Calculated properties

Formula  Case  Method  Remark  Result
bare Cu(111) surface  HfCl4 adsorbed on a full inhibitor layer of butyltrihydroxysilane (bound by Si(nBu)(OH)3 → SiC4H11O3* + ½ H2; 5.4 per nm²), 10 Pa gas pressure, 1.48 nm² cell  transition-state theory on rev-vdW-DF2//r2SCAN+rVV10  not checked against measurements; the reference layer relaxed to a lower form; with estimated vibrations  log10 θ_mol,eq (fractional, non-reactive) at 250 °C -11.3
bare Ru(0001) surface  reaction C5H9O2* + H2 → tBuCOOH + H* at a full inhibitor layer of pivalic acid (bound by tBuCOOH → C5H9O2* + ½ H2; 3.8 per nm²), 10 Pa gas pressure, 1.57 nm² cell  transition-state theory on r2SCAN+rVV10  this method missed its lab check on layers' densities and losses  common logarithm of the rate coefficient for the reverse process (per second) at 250 °C 10.1; Arrhenius activation energy for product desorption into the gas phase at 250 °C 1.13 eV; lg(A/s⁻¹), desorption of the gaseous product, T = 250 °C 18.9; log10 of the desorption rate constant of the gaseous product in s⁻¹ at 250 °C 8.1; log10 of the reaction probability per surface collision at 250 °C -5.3
amorphous SiO2 with 4.1×10¹⁴ OH/cm²  MoO2Cl2 adsorbed on a full inhibitor layer of octylphosphonic acid (bound by OctPO3H2 + OH* → PC8H18O3* + H2O; 4.1 per nm²), slab cell with a surface area of 1.45 nm²  ωB97M-V//r2SCAN+rVV10  not checked against measurements; one patch of a glass that a learned potential made; the slab has a lower form  adsorption energy for molecular (undissociated) adsorption, negative if favourable -0.56 eV
bare TiN(100) surface  reaction [C5H4N]* + Mo(cht)(CO)3 → [C5H4N]Mo(cht)(CO)2* + CO (Mo(cht)(CO)3 = tricarbonyl(cycloheptatriene)molybdenum) at a full inhibitor layer of pyridine (bound by pyridine → C5H4N* + ½ H2; 4.5 per nm²), less one molecule per cell,, slab cell with a surface area of 1.78 nm²  rev-vdW-DF2//r2SCAN+rVV10  not checked against measurements; a spectator ligand has slipped on or left its metal  apparent barrier (transition state vs. separated reactants) 2.49 eV; overall reaction energy, separated reactants to separated products 2.15 eV
amorphous HfO2 with 6.7×10¹⁴ OH/cm²  tris(methylcyclopentadienyl)yttrium adsorbed on a full inhibitor layer of (dimethylamino)trimethylsilane (bound by SiMe3(NMe2) + H* → SiC3H9* + C2H7N; 2.5 per nm²), 10 Pa gas pressure, 1.19 nm² cell  transition-state theory on HSE06-D3(BJ)//r2SCAN+rVV10  not checked against measurements; one patch of a glass that a learned potential made; with estimated vibrations  log10 θ_mol,eq (fractional, non-reactive) at 250 °C -5.5
bare W(110) surface  reaction [C4H9S]* + ZrCl4 → Cl* + [C4H9S]ZrCl3* at a full inhibitor layer of butanethiol (bound by BuSH → C4H9S* + ½ H2; 6.1 per nm²), less one molecule per cell,, slab cell with a surface area of 1.48 nm²  r2SCAN+rVV10  not checked against measurements; the reference layer relaxed to a lower form; the top may be a constrained point on the way into the layer  apparent barrier (transition state vs. separated reactants) 0.39 eV
dimerized Si(100)-(2×1) surface saturated with one H atom per dimer atom  reaction Hf(OiPr)4 → HfC12H28O4(H)* (in which the surface's Si-H bond parts, with what it took from the surface in brackets; Hf(OiPr)4 = tetraisopropoxohafnium), 10 Pa gas pressure, 2.36 nm² cell  transition-state theory on HSE06-D3(BJ)//r2SCAN+rVV10  r2SCAN+rVV10 missed its lab check on sticking probabilities; with estimated vibrations  log10(k/s⁻¹) from the adsorbed state at 250 °C 2.3
bare cubic TaN(100), distorted  Mo(C6H6)2 adsorbed, 1.54 nm² cell  r2SCAN+rVV10  a lower, reacted state exists; a structure isn't fully relaxed; the ideal slab's distortion is peculiar to this cell  shortest carbon–tantalum distance, from the molecule to the surface 2.37 Å; maximum Mo-C bond elongation upon adsorption 8 %; net molecular charge in the adsorbed state (Bader partitioning) -0.72 e
amorphous MoO3 surface bearing 4.1 OH groups per square nanometer, a model of the native oxide on Mo metal  reaction [C2H5O]* + Ru(EtCp)2 → EtCp* + [C2H5O]Ru(EtCp) (Ru(EtCp)2 = bis(ethylcyclopentadienyl)ruthenium) at a full inhibitor layer of ethanol (bound by EtOH + OH* → C2H5O* + H2O; 3.4 per nm²), slab cell with a surface area of 1.46 nm²  r2SCAN+rVV10  not checked against measurements; one patch of a glass that a learned potential made  overall reaction energy, separated reactants to separated products 2.38 eV
(2×1) oxygen-covered Mo(110) surface (½ ML in threefold sites)  reaction RuCp2 → C10H9Ru* + H* (by C-H scission, on the surface's metal atoms; RuCp2 = bis(cyclopentadienyl)ruthenium), slab cell with a surface area of 1.12 nm²  r2SCAN+rVV10  -  C–H separation at the saddle point for the bond that breaks 1.52 Å; lower limit of the transition-state imaginary frequency 1063 cm⁻¹; zero-point energy correction to the transition-state energy relative to the separated reactants -0.15 eV
amorphous Ta2O5 with 4.7×10¹⁴ OH/cm²  (1,3-cyclohexadiene)(p-cymene)ruthenium adsorbed, slab cell with a surface area of 1.27 nm²  r2SCAN+rVV10  not checked against measurements; one patch of a glass that a learned potential made; the slab has a lower form  adsorption energy for molecular (undissociated) adsorption, negative if favourable -1.50 eV
β-Si3N4(0001) with 6.0 OH and 6.0 NH per nm², carrying the product of Mo(cht)(CO)3 → Mo(cht)(CO)2* + CO  reaction Mo(cht)(CO)2* + H2 → Mo(cht)(CO)(H2)* + CO, slab cell with a surface area of 1.50 nm²  r2SCAN+rVV10  not checked against measurements; a lower path may exist; the precursor's own reaction is doubtful; the slab has a lower form  activation barrier relative to the adsorbed state 1.57 eV; apparent barrier (transition state vs. separated reactants) 1.50 eV